DFT results

* ordered Ta0.25Nb0.75O2 (Cmmm): PBE a-axis lattice constant 7.013 Å, length of lattice vector b 7.022 Å, unit-cell parameter c 5.841 Å, density 6.786 g/cm^3, mean nearest-neighbour (NN) spacing 2.029 Å